Calculated properties

According to HSE06 + SOC, the Ga0.4375In0.5625P/Ga0.6875In0.3125P heterojunction, (001) orientation, at the in-plane lattice constant of GaAs has an electron barrier from the first layer into the second of 0.157 eV, a hole barrier from the first layer into the second of -0.032 eV, a computed first layer's gap of 1.835 eV and a computed second layer's gap of 1.960 eV.
According to HSE06 + SOC, the ZnSe0.875S0.125/ZnSe heterojunction, (001) orientation, at the in-plane lattice constant of GaAs has an electron barrier from the first layer into the second of -0.007 eV, a hole barrier from the first layer into the second of -0.036 eV, a computed first layer's gap of 2.362 eV and a computed second layer's gap of 2.318 eV.